With r²SCAN+D3(BJ), we obtain for AlGa2BN4 in Amm2 (remark: doubtful: it includes the strain energy of another functional's geometry) a formation energy referenced to the Amm2 phases of AlB3N4 and AlGa3N4 of 148.1 meV per atom.